Within DFT (r2SCAN), vacancy-ordered double perovskite Cl$_6$PdRb$_2$ is found to have a maximum n-type power factor along the best axis at 600 K (τ = 10 fs) of 23.2 μW/(cm K²), a p-type PF_max (best axis, 600 K, τ = 10 fs) of 42.8 μW/(cm K²), an electron conductivity effective mass at n = 10²¹ cm⁻³ and 600 K of 1.12 m0, a conductivity effective mass m*$_c$ at 600 K for a hole concentration of 10²¹ cm⁻³ of 2.42 m0, a N$_v$*K* (n-type, n = 10²¹ cm⁻³, T = 600 K) of 1.5 and a p-type Fermi surface complexity factor N$_v$*K* (10²¹ cm⁻³, 600 K) of 2.5.

antifluorite K$_2$Se (Fm-3m) (temperature: 600, doping: 21) was studied in DFT (r2SCAN), where its maximum n-type power factor along the best axis at 600 K (τ = 10 fs) equals 6.7 μW/(cm K²), its conductivity effective mass m*$_c$ at 600 K for a hole concentration of 10²¹ cm⁻³ equals 33.28 m0, its p-type Fermi surface complexity factor N$_v$*K* (10²¹ cm⁻³, 600 K) equals 0.1 and its p-type PF_max (best axis, 600 K, τ = 10 fs) equals 6.2 μW/(cm K²).